Q: What does r²SCAN on HSE06 geometries give for an antimony-on-aluminum substitution in corundum (Al₂O₃) (charge -1, spin 1/2, about C3 symmetry, nucleus: Al with 6 O at 1.88 to 2.00 Å, 3.17 Å from the atom with the most spin)?
A: The e²qQ/h of ²⁷Al is 2.44 MHz and the Voronoi spin population of the atom is 0.025 electrons.

Task: estimate the PBEsol on HSE06 geometries result for P on Al's site in wurtzite AlN (P63mc) (charge -1, spin 1/2, about Cs symmetry, nucleus: Al with 4 N at 1.88 to 1.90 Å, 5.03 Å from the atom with the most spin, mean of 2 alike) (remark: this charge is never the stable one).
Answer: e²qQ/h of ²⁷Al 1.56 MHz and Voronoi spin population of the atom 0.003 electrons